Relaxed structures from a DFT study of N on O's site near the interface of amorphous Al2O3 on amorphous InGa3Zn2O8

They can include metastable forms and reference structures, such as a clean host or a free molecule. Learned potentials proposed many of the starting structures, and made any amorphous part.

A periodic cell (Al104Ga60In20NO315Zn40, charge -1), relaxed in HSE06:
540
Lattice="11 11 0 -11 11 0 0 0 25.3497" pbc="T T T"
Ga -2.639 3.932 0.219
O -3.14 9.356 0.226
O 7.859 9.36 0.223
Ga -2.627 14.926 0.216
O 0.273 9.897 0.265
O 0.272 20.901 0.276
In 2.526 3.9 0.4
In 2.526 14.893 0.385
O -5.387 7.187 0.715
O 5.628 7.193 0.741
Zn -3.477 11.299 0.691
Zn 7.519 11.3 0.689
Zn -7.411 11.688 0.674
Zn 3.583 11.686 0.662
Ga -1.422 9.081 0.922
Ga -5.459 16.241 0.945
Ga 5.537 16.237 0.942
Ga -1.424 20.082 0.919
Ga 3.425 7.333 0.984
Ga 3.426 18.325 0.984
O -2.064 5.486 1.148
O 3.682 5.468 1.119
O -2.062 16.482 1.149
O 3.679 16.46 1.113
In -0.035 6.188 1.232
O 1.501 7.714 1.174
O -5.218 14.183 1.2
O 5.778 14.184 1.189
In -0.036 17.185 1.23
O 1.502 18.713 1.179
O -2.024 2.858 1.598
O -2.016 13.852 1.596
Zn -0.066 13.879 1.646
O 0.333 0.996 1.734
Zn -0.075 2.883 1.658
O -7.724 10.128 1.745
O 3.273 10.132 1.743
O 0.338 11.989 1.72
O -8.036 13.311 1.674
O 2.961 13.309 1.665
Zn -9.566 9.693 1.882
Zn 1.431 9.7 1.878
O -2.025 10.536 2.139
O 8.971 10.538 2.14
O -4.72 11.351 2.194
O 6.274 11.353 2.189
O 0.73 4.488 2.345
O -1.129 7.796 2.327
O 0.724 15.484 2.345
O -1.135 18.795 2.319
Ga -4.956 13.096 2.615
Ga 6.04 13.099 2.607
O -7.08 7.816 2.746
O 3.917 7.825 2.746
O -5.019 5.511 2.779
Zn -2.701 6.412 2.774
O -5.02 16.511 2.786
Zn -2.705 17.41 2.774
O -3.759 7.999 3.103
O 7.243 8 3.122
Ga -0.715 11.387 3.12
Ga 10.278 11.386 3.128
Zn -2.323 3.673 3.277
Ga -5.396 7.29 3.304
Ga 5.602 7.292 3.297
Zn -2.313 14.669 3.275
Ga 2.819 13.027 3.449
Ga -7.156 9.886 3.454
Ga 3.837 9.889 3.455
In -3.715 10.005 3.472
In 7.277 10.009 3.469
Ga -8.177 13.028 3.457
O 0.37 9.844 3.585
O 0.368 20.843 3.582
O 0.951 6.74 3.896
O -3.72 13.444 3.938
O 7.275 13.443 3.934
O -6.348 13.542 3.859
O 4.648 13.544 3.85
Zn -6.23 15.577 3.907
Zn 4.766 15.579 3.901
O 0.943 17.736 3.892
Ga -0.297 19.085 3.949
Ga -0.291 8.087 3.959
Ga 1.256 4.83 4.078
O -8.135 11.367 4.136
O 2.855 11.369 4.135
Ga 1.253 15.826 4.076
O -1 1.834 4.282
O -2.315 5.236 4.309
Zn 2.806 7.144 4.302
O -0.996 12.828 4.278
O -2.318 16.233 4.307
Zn 2.797 18.141 4.299
O -5.586 9.755 4.381
O 5.406 9.768 4.386
O 1.754 2.962 4.574
O 1.756 13.962 4.571
O 3.098 5.212 4.664
O 3.096 16.213 4.659
O 8.611 10.675 4.948
O -8.051 8.927 5.007
O 2.943 8.932 5.012
O -2.387 10.668 4.955
O -5.88 7.217 5.132
O 5.104 7.225 5.129
Zn -9.409 10.348 5.107
Zn 1.585 10.353 5.119
Ga -2.698 12.511 5.207
Ga 8.299 12.518 5.209
O -0.975 8.023 5.631
Ga -5.524 13.455 5.566
Ga 5.473 13.456 5.556
O -5.104 15.262 5.62
O 5.903 15.259 5.613
O -0.99 19.024 5.614
O 0.52 4.703 5.82
O 0.516 15.697 5.818
Zn -0.304 2.913 5.868
Zn -0.303 13.905 5.868
Ga -6.394 8.848 5.956
Ga 4.597 8.857 5.961
O -4.361 12.158 6.12
O 6.634 12.159 6.112
In -3.195 4.974 6.217
In -3.206 15.972 6.213
Zn 4.792 5.871 6.405
Zn 4.806 16.858 6.403
O -2.248 2.848 6.499
In 2.434 3.865 6.516
O -2.247 13.846 6.489
In 2.43 14.862 6.519
Zn -0.25 6.346 6.591
Zn -0.266 17.345 6.57
In -1.881 9.575 6.712
In 9.102 9.572 6.697
O 0.572 10.297 6.704
O -6.957 13.449 6.74
O 4.042 13.447 6.732
O 0.573 21.307 6.688
O -6.468 10.437 6.976
O 4.525 10.449 6.986
O -3.905 9.177 7.226
O 7.081 9.182 7.227
Ga -4.703 10.813 7.382
Ga 6.296 10.823 7.377
O 1.335 18.076 7.426
O 0.958 2.482 7.452
O -1.805 5.712 7.469
O 1.332 7.071 7.485
O 0.955 13.473 7.452
O -1.82 16.723 7.458
O -4.687 6.017 7.636
O -4.711 17.03 7.644
O 3.62 5.092 7.731
O 3.624 16.093 7.723
O -6.777 8.046 7.768
O 4.205 8.057 7.774
Ga 0.86 8.759 7.795
Zn -9.515 11.602 7.776
Zn 1.478 11.594 7.806
Ga 0.857 19.759 7.76
O -2.129 11.255 8.101
O 8.869 11.256 8.095
Ga 4.443 12.926 8.441
O -0.89 19.811 8.425
O -0.884 8.835 8.473
Ga -6.56 12.93 8.452
In -2.962 13.208 8.473
In 8.049 13.213 8.494
Zn 2.872 6.698 8.719
Ga -7.141 9.783 8.654
Ga 3.853 9.795 8.663
O -4.881 12.165 8.698
O 6.125 12.169 8.697
Zn 2.874 17.711 8.658
In -4.815 7.825 8.771
In 6.157 7.83 8.775
O -8.968 9.531 8.897
O 2.031 9.552 8.918
O -7.848 11.736 8.872
O 3.153 11.75 8.903
Ga -5.57 15.84 8.931
Ga 5.464 15.837 8.937
O -3.864 3.996 9.037
O -3.894 14.989 8.993
Ga 0.379 2.753 9.225
Zn -2.205 5.134 9.246
Ga 0.365 13.753 9.226
Zn -2.227 16.115 9.228
O -1.342 3.222 9.54
O -1.363 14.216 9.509
O -5.515 9.705 9.604
O 5.471 9.707 9.623
O 4.501 14.307 9.639
O 0.266 0.882 9.698
O 0.267 11.887 9.705
O -6.518 14.305 9.658
Ga -1.4 10.963 9.812
Ga 9.595 10.966 9.804
O 1.629 14.955 9.825
O 1.608 3.964 9.86
Ga -1.494 7.925 9.937
O -3.228 18.293 9.938
Ga -1.515 18.897 9.875
O -6.091 6.303 9.96
O 4.837 6.297 9.964
O -3.212 7.327 9.969
O -0.925 17.237 10.328
O -0.936 6.247 10.384
Zn -9.05 11.069 10.365
Zn 1.943 11.088 10.405
O 2.092 6.928 10.647
Zn -4.713 11.243 10.568
Zn 6.291 11.245 10.571
O -2.788 12.019 10.571
O 8.219 12.031 10.568
O 2.14 17.928 10.568
Ga 3.081 3.356 10.846
Ga 3.103 14.36 10.827
O -1.216 20.464 10.941
O -1.195 9.496 10.996
In 0.761 16.427 11.124
In 0.729 5.411 11.22
O -7.983 9.811 11.315
O 2.97 9.814 11.368
O -8.545 12.747 11.52
O 2.446 12.792 11.555
In -1.827 2.613 11.69
In -1.879 13.609 11.686
Zn -3.202 17.3 11.712
Zn -3.132 6.33 11.753
Ga 4.427 6.37 11.78
Ga 4.49 17.363 11.76
Ga 2.238 19.281 11.844
Ga 2.195 8.287 11.926
O -0.055 14.58 11.971
O 3.632 15.666 12.024
O -0.012 3.572 12.068
O -2.806 4.46 12.137
O 3.548 4.671 12.058
O -5.666 11.996 12.084
O 5.332 12.009 12.085
O -2.898 15.431 12.089
O -4.892 6.931 12.42
O 6.064 6.932 12.396
Zn -7.304 11.128 12.563
Zn 3.697 11.138 12.577
O -0.679 1.078 12.797
Ga 1.099 1.521 12.812
O -0.683 12.107 12.829
Ga -1.129 20.044 12.777
Ga -1.131 9.136 12.862
Ga 1.092 12.596 12.861
O -2.486 18.797 12.919
O 0.668 19.303 12.919
O 3.484 7.465 13
O -2.48 7.874 12.958
O 0.627 8.346 13.014
O 3.52 18.469 12.951
O 0.835 16.623 13.211
O 0.634 5.667 13.318
Ga -4.797 12.843 13.43
Ga 6.22 12.844 13.423
O -9.017 11.034 13.528
O 1.991 11.113 13.547
Ga 6.773 8.188 13.594
Ga -4.227 8.26 13.56
O -2.95 13.11 13.63
O 8.059 13.086 13.6
O -5.024 14.636 13.674
O 6.029 14.652 13.702
Al 0.041 15.129 13.69
Al -3.155 4.097 13.831
Al 0.151 4.066 13.842
Zn 4.131 4.14 13.796
O 6.605 9.995 13.793
O -4.417 10.05 13.808
Al -3.199 15.137 13.829
Zn 4.148 15.137 13.77
O 1.379 2.8 14.038
O 1.269 13.91 14.094
Al 0.826 18.033 14.199
Al 0.692 7.082 14.303
O 9.733 10.001 14.334
O -1.282 10.053 14.448
O -1.462 4.005 14.589
Ga 9.468 11.928 14.553
Ga -1.555 11.974 14.586
N -1.472 15.364 14.655
O -3.469 5.624 14.788
Al -7.204 7.503 14.794
O -3.64 16.631 14.779
Al 3.741 7.514 14.855
O 4.182 5.707 15.036
O 4.267 16.714 15.011
O -5.207 7.627 15.091
O 5.749 7.628 15.12
O -7.614 9.287 15.098
O 3.414 9.336 15.087
O 5.563 12.334 15.127
O -5.471 12.36 15.139
Al -8.995 10.449 15.173
Al 2.048 10.502 15.177
O -0.586 18.231 15.178
O 2.082 6.822 15.286
Al 6.521 10.808 15.32
Al -4.499 10.853 15.346
O 2.167 17.802 15.267
O -0.674 7.311 15.358
Al -2.004 17.123 15.443
O 3.304 3.426 15.534
O 3.375 14.433 15.479
Al -5.075 5.793 15.627
Al -5.163 16.823 15.698
Al 1.513 2.512 15.818
Al -2.234 6.524 15.775
Al -1.041 19.891 15.751
O -0.427 1.899 15.859
O 0.832 4.292 15.874
Al 2.537 5.14 15.863
O -2.912 11.389 15.936
O 8.12 11.352 15.895
O -0.474 12.956 15.876
Al 1.451 13.558 15.862
Al 2.648 16.14 15.909
Al -1.038 9.029 15.965
O 0.708 9.675 16.039
O -2.645 19.117 15.997
O 0.646 20.628 16.044
O -2.73 8.252 16.098
O -8.696 11.942 16.05
O 2.3 12.002 16.052
Al -6.186 13.7 16.191
Al 4.857 13.694 16.155
O 1.008 15.322 16.194
Al -1.12 3.564 16.369
Al -1.231 14.586 16.396
O -5.242 9.822 16.532
O 5.817 9.774 16.537
O -5.19 15.138 16.524
O 5.89 15.127 16.48
Al 6.744 8.185 16.72
Al -6.905 9.366 16.738
Al 4.14 9.354 16.733
Al -4.411 8.226 16.756
O -1.943 5.179 16.932
O -2.815 2.86 16.956
O 4.026 7.645 16.98
O -2.905 13.891 16.997
O -2.021 16.216 17.023
O -6.818 7.668 17.055
O -4.223 6.383 17.165
O -4.359 17.384 17.254
Al -3.596 4.403 17.365
Al -3.67 15.463 17.402
Al -2.959 12.23 17.5
Al 8.082 12.194 17.461
O 2.63 5.304 17.608
O -8.084 10.183 17.63
O 2.963 10.218 17.608
O -6.624 12.921 17.674
O 4.412 12.952 17.651
O 2.786 16.336 17.654
O 1.629 2.572 17.77
Al 1.21 9.639 17.764
O 1.63 13.534 17.832
Al 1.147 20.601 17.794
Al -8.253 12.008 17.921
Al 2.772 12.047 17.909
Al 2.909 6.977 18.144
O -0.746 9.131 18.089
O -0.58 3.479 18.197
O 1.465 7.979 18.245
O -0.622 14.473 18.195
Al 1.268 15.383 18.176
Al 2.993 18.007 18.175
O 1.514 18.946 18.24
Al 1.27 4.335 18.348
O 6.647 11.625 18.323
O -0.664 20.11 18.269
O -4.381 11.619 18.35
Al 0.022 1.809 18.539
O -4.082 8.541 18.479
O 7.003 8.56 18.455
O -1.547 11.837 18.493
O 9.465 11.816 18.493
O 0.213 5.741 18.606
O -10.005 11.227 18.592
O 0.976 11.202 18.602
Al 0.019 12.834 18.563
O 0.204 16.752 18.576
Al -1.443 5.069 18.948
Al -3.661 6.842 18.929
Al -1.445 16.075 18.95
Al -3.654 17.845 18.949
Al -0.168 7.452 18.953
Al -0.16 18.444 18.989
O -3.395 4.785 19.08
O -1.916 6.874 19.071
O -3.44 15.79 19.13
Al -5.789 12.549 19.224
Al 5.241 12.561 19.196
O -1.918 17.864 19.17
Al -1.444 10.268 19.338
Al -4.532 10.072 19.401
Al 6.492 10.069 19.36
Al 9.555 10.258 19.388
O 4.837 9.359 19.638
O 3.508 11.94 19.649
O -6.186 9.368 19.665
O -7.518 11.92 19.682
O 3.542 6.807 19.764
O 3.572 17.835 19.815
O 1.953 15.28 20.031
O 1.979 4.251 20.07
O -4.937 6.446 20.096
O 6.055 6.475 20.127
O -4.984 13.923 20.144
O 6.063 13.917 20.125
O -2.937 10.083 20.224
O 8.049 10.098 20.248
O 0.572 1.915 20.252
O 0.558 12.889 20.277
Al 1.078 11.145 20.479
Al -9.923 11.167 20.488
Al -4.765 15.721 20.523
Al 6.234 15.705 20.52
Al -5.997 7.841 20.645
Al 4.999 7.85 20.642
O -8.827 9.745 20.605
O 2.216 9.749 20.596
O -5.181 11.474 20.642
O 5.809 11.473 20.614
O -1.133 4.713 20.675
O 0.268 7.511 20.674
Al -7.151 10.454 20.692
Al 3.894 10.489 20.659
O -1.119 15.688 20.681
O 0.294 18.487 20.704
Al 3.029 5.508 20.814
O -0.465 10.313 20.772
Al 3.024 16.493 20.794
O -0.482 21.38 20.819
Al 1.402 3.044 21.249
Al 1.405 14.065 21.202
O 4.453 4.627 21.407
O 4.456 15.598 21.375
Al 0.125 5.841 21.521
Al 1.818 8.154 21.524
Al -4.349 12.843 21.476
Al 6.663 12.824 21.473
Al 0.154 16.812 21.53
Al 1.823 19.145 21.541
O -4.652 8.595 21.612
O 6.315 8.618 21.649
O 1.878 6.254 21.915
O -7.314 8.246 21.895
O 3.677 8.182 21.885
Al -3.296 9.581 21.887
Al 7.695 9.578 21.9
O 1.917 17.251 21.937
O -3.729 4.881 22.031
O -2.673 13.35 21.974
O 8.337 13.352 21.977
O -3.734 15.882 22.042
Al -2.042 4.22 22.144
Al -2.048 15.222 22.136
O 2.771 13.442 22.224
O -9.893 11.422 22.287
O 1.097 11.377 22.279
O -8.224 13.465 22.262
O 0.494 3.986 22.392
O 0.536 14.997 22.39
O -6.995 10.946 22.49
O 4.009 10.934 22.474
Al -0.285 10.17 22.585
Al 4.213 14.382 22.636
Al -0.28 21.192 22.607
O -1.813 9.058 22.718
Al -6.776 14.401 22.661
O -1.814 20.062 22.726
O -1.131 6.039 22.765
O 5.707 13.454 22.835
O -1.115 17.029 22.771
O -3.798 11.092 22.866
O 7.195 11.106 22.857
O -5.292 13.46 22.853
O 0.899 8.816 23.033
Al -8.424 11.839 23.049
Al 2.568 11.823 23.024
O 0.905 19.838 23.046
Al -4.351 5.774 23.435
O -5.916 6.412 23.426
Al -4.345 16.773 23.448
O 5.09 6.408 23.479
Al -1.674 7.477 23.543
Al -6.71 7.929 23.486
Al 4.295 7.926 23.485
Al -5.53 10.814 23.517
Al 5.465 10.807 23.514
Al -2.48 12.361 23.457
Al 8.521 12.364 23.461
Al -1.664 18.473 23.535
O -1.681 3.782 23.942
O -0.975 11.48 23.866
O 10.026 11.487 23.881
O -1.675 14.771 23.932
O -3.343 7.112 24.032
O -3.335 18.113 24.033
Al 0.084 3.977 24.064
O -5.541 9.155 24.149
Al 0.09 14.978 24.051
O 5.452 9.156 24.163
O -6.891 14.488 24.421
O 4.102 14.48 24.398
O 2.961 8.031 24.638
O 2.96 19.028 24.642
O -8.848 11.568 24.701
O 2.153 11.564 24.681
O -4.311 4.59 24.823
Al 1.124 8.39 24.774
Al -5.233 13.594 24.768
Al 5.761 13.593 24.754
O -4.302 15.587 24.834
Al 1.124 19.393 24.78
O -5.823 11.864 24.906
O 5.174 11.864 24.896
O -3.415 12.911 24.866
O 7.58 12.914 24.864
O 0.967 5.156 25.011
O -0.664 7.705 24.987
O 0.965 16.153 25.013
O -0.66 18.706 24.986
O 0.56 2.605 25.07
Al -4.352 8.19 25.053
Al 6.65 8.187 25.055
O 0.563 13.602 25.057
Al 0.439 0.761 25.22
Al 0.439 11.756 25.2
